DFT results

compound & space group & theory & remark & result \\
\hline
R-3m CuInO2(11-20) on P42/mnm Bi2MgO6(110) & - & r2SCAN+rVV10 with HSE06 band edges & - & valence band step from Bi2MgO6 to CuInO2 0.771 eV; conduction band step from Bi2MgO6 to CuInO2 1.39 eV \\
AuPt/amorphous HfO2 gate stack & - & r2SCAN with HSE06 band edges & a learned potential made the glass; doubtful & p-type barrier height 2.80 eV \\
P63/mmc Zr2N2S(0001) on P63/mmc MoSe2(0001) & - & r2SCAN+rVV10 with HSE06 band edges & - & valence band step from MoSe2 to Zr2N2S -0.237 eV; conduction band step from MoSe2 to Zr2N2S -0.207 eV \\
film of cubic TiW(110) [bcc (110)] on orthorhombic Ca3SiO(001) & - & r2SCAN+rVV10 & this method failed a lab check: work of separation & ideal work of separation 1.55 J/m² \\
titanium aluminum carbide (Ti4AlC3) & P6_3/mmc & r2SCAN & - & density 4.38 g/cm³; energy relative to competing phases -2 meV/atom; E_coh per atom 6.56 eV atom⁻¹; DOS at the Fermi level 0.23 per eV per atom \\
CH/Mo0.25W0.75Te2 bilayer & - & HSE06 with r2SCAN's spin-orbit shift & - & calculated E_g(Mo0.25W0.75Te2) 1.22 eV; calculated E_g(CH) 4.32 eV \\
Be/amorphous Al2O3 gate stack & - & r2SCAN & a learned potential made the glass; this method failed a lab check: effective work function on HfO₂ & gate electrode EWF 3.63 eV \\
film of tetragonal WSi2(101) on cubic AlSb(110) & - & r2SCAN+rVV10 & this method failed a lab check: work of separation & ideal work of separation 1.45 J/m² \\
film of α-Ta(100) on high-temperature BaGeO3(001) & - & r2SCAN+rVV10 & this method failed a lab check: work of separation & ideal work of separation 1.10 J/m² \\
tetragonal TmOI(001)/α-SrTa2O6(100) heterojunction, coincidence cell 2 & - & r2SCAN+rVV10 with HSE06 band edges & 4f levels left out & valence band step from SrTa2O6 to TmOI 1.46 eV; conduction band step from SrTa2O6 to TmOI 0.671 eV \\
α-Li2O(111)/cubic ZnAl2O4(111) heterojunction & - & r2SCAN+rVV10 with HSE06 band edges & - & valence band step from ZnAl2O4 to Li2O 0.448 eV; conduction band step from ZnAl2O4 to Li2O 1.08 eV \\
rock-salt scandium monocarbide & Fm-3m & r2SCAN & - & net spin moment 0.00 Bohr magnetons per atom \\
film of monoclinic LaTaO4(100) on tetragonal NiF2(100), coincidence cell 2 & - & r2SCAN+rVV10 & - & ideal work of separation 0.876 J/m²; minimum distance across the interface d_min 2.02 Å; dipole potential step across the interface -1.73 eV \\
P-4m2 InGaAs2(100) [zincblende (110)] on Fd-3m Bi2Sn2O7(110) & - & r2SCAN+rVV10 with HSE06 band edges & - & valence band step from Bi2Sn2O7 to InGaAs2 1.78 eV; conduction band step from Bi2Sn2O7 to InGaAs2 -1.17 eV \\
film of defect chalcopyrite ZnAl2Te4(100) on rhombohedral KYS2(10-14) & - & r2SCAN+rVV10 & - & ideal work of separation 0.204 J/m²; minimum distance across the interface d_min 3.51 Å; dipole potential step across the interface 0.135 eV \\
β-Zr2N2S(0001)/zircon-type YVO4(100) heterojunction & - & r2SCAN+rVV10 with HSE06 band edges & - & valence band step from YVO4 to Zr2N2S 3.11 eV; conduction band step from YVO4 to Zr2N2S 0.0904 eV \\
trirutile ZnSb2O6(100)/tetragonal SnO2(100) heterojunction & - & r2SCAN+rVV10 with HSE06 band edges & - & valence band step from SnO2 to ZnSb2O6 -0.0862 eV; conduction band step from SnO2 to ZnSb2O6 -0.127 eV \\
Ta(110) on TiO2(100) (rutile structure) & - & r2SCAN+rVV10 & this method failed a lab check: a work of adhesion's change between two substrates & ideal work of separation 2.41 J/m²; W_adh (upper limit 2 × metal surface energy) 2.41 J/m²; equilibrium contact angle 99.0 degrees \\
V4MoMn intermetallic & P4/mmm & r2SCAN & - & density 7.32 g/cm³; energy relative to competing phases 28 meV/atom; E_coh per atom 4.69 eV atom⁻¹; DOS at the Fermi level 0.91 per eV per atom \\
film of orthorhombic Bi2GeO5(110) on orthorhombic LaAsTe(100) & - & r2SCAN+rVV10 & - & ideal work of separation 1.22 J/m²; minimum distance across the interface d_min 2.37 Å; dipole potential step across the interface 0.406 eV \\
film of rhombohedral KYS2(0001) on hexagonal MoTe2(0001) & - & r2SCAN+rVV10 & - & ideal work of separation 0.209 J/m²; minimum distance across the interface d_min 3.45 Å; dipole potential step across the interface -1.84 eV \\
film of face-centered cubic Ag(111) on rhombohedral CaCO3(10-11) & - & r2SCAN+rVV10 & - & minimum distance across the interface d_min 2.50 Å; dipole potential step across the interface 0.826 eV \\
film of hexagonal CrSb(10-11) on cubic TiC(100) & - & r2SCAN+rVV10 & - & ideal work of separation 1.99 J/m²; minimum distance across the interface d_min 2.07 Å; Φ(CrSb) − Φ(TiC) 0.162 eV \\
Bi2Te3/HfSSe bilayer & - & HSE06 with r2SCAN's spin-orbit shift & - & calculated E_g(HfSSe) 1.41 eV \\
film of trigonal Li2CeP2(0001) on rhombohedral Bi2Te2Se(0001) & - & r2SCAN+rVV10 & - & ideal work of separation 0.395 J/m²; minimum distance across the interface d_min 3.29 Å; dipole potential step across the interface -0.733 eV \\
film of NaCl-type NdSb(100) on cubic PbTiO3(100) & - & r2SCAN+rVV10 with HSE06 band edges & this method failed a lab check: a barrier's change between two metals on one substrate; 4f levels left out & n-type barrier height 0.239 eV; p-type barrier height 2.47 eV \\
SbZr/amorphous HfO2 gate stack & - & r2SCAN & a learned potential made the glass & metal work function after separation from the dielectric 3.67 eV; unrelaxed work of separation 1.55 J/m² \\
In0.75Ga0.25As/InAs, coherently strained to (001)-oriented AlP0.25Sb0.75 & - & HSE06 + SOC & - & conduction band step from In0.75Ga0.25As to InAs -0.0265 eV; valence band step from InAs to In0.75Ga0.25As -0.0625 eV; calculated E_g(In0.75Ga0.25As) 0.404 eV; calculated E_g(InAs) 0.315 eV \\
film of orthorhombic CuTe(001) on hexagonal ZnO(10-10) & - & r2SCAN+rVV10 & - & minimum distance across the interface d_min 2.96 Å; dipole potential step across the interface -0.694 eV \\
film of face-centered cubic Pt(111) on AlB2-type ThNi2(10-10), coincidence cell 3 & - & r2SCAN+rVV10 & - & ideal work of separation 4.94 J/m²; minimum distance across the interface d_min 2.40 Å; Φ(Pt) − Φ(ThNi2) 1.55 eV \\
film of orthorhombic Nb3B4(001) on hexagonal HfB2(10-11) & - & r2SCAN+rVV10 & - & ideal work of separation 3.92 J/m²; minimum distance across the interface d_min 2.30 Å; Φ(Nb3B4) − Φ(HfB2) -0.328 eV \\
RhGe/AlGaAs2(110) & - & r2SCAN & - & specific interfacial energy 0.869 J/m² \\